At the binary-encounter-Bethe (BEB) theory on G0W0 levels//ωB97X-D3(BJ) level, gaseous C2N2 (name: cyanogen) (remark: not checked against measurements) shows a total electron impact ionisation cross-section at 15 eV of 0.152 Å², a total electron impact ionisation cross-section at 20 eV of 1.36 Å², a total electron impact ionisation cross-section at 30 eV of 3.29 Å², a total electron impact ionisation cross-section at 50 eV of 5.21 Å², a total electron impact ionisation cross-section at 70 eV of 5.81 Å² and a total electron impact ionisation cross-section at 100 eV of 5.89 Å².

According to binary-encounter-Bethe (BEB) theory on G0W0 levels//ωB97X-D3(BJ), gaseous SiEtF3 (name: ethyltrifluorosilane) (remark: not checked against measurements) has a total electron impact ionisation cross-section at 15 eV of 0.350 Å², a total electron impact ionisation cross-section at 20 eV of 2.15 Å², a total electron impact ionisation cross-section at 30 eV of 5.82 Å², a total electron impact ionisation cross-section at 50 eV of 9.44 Å², a total electron impact ionisation cross-section at 70 eV of 10.7 Å² and a total electron impact ionisation cross-section at 100 eV of 11.0 Å².